Computed values

Compound  System  Theory  Remark  ΔEB(Zn 2p) with respect to the pristine-film Zn average [eV]
a-InGaZnO4 (low density, 5.53 g/cc)  Zn atom (with a share of the trapped electrons; neighbours O at 1.98, 2.20 and 2.23 Å; nearest metal Ga at 2.42 Å; 1.77 Å from the defect) at an O vacancy (charge 0; the missing O was bonded to 1 Ga and 2 Zn; nearest metals Ga at 1.4 Å, Zn at 1.8 Å, Ga at 2.9 Å, Zn at 3.1 Å and Ga at 3.8 Å)  LAK ΔSCF on r2SCAN geometries  not checked against measurements; a learned potential made the glass  0.12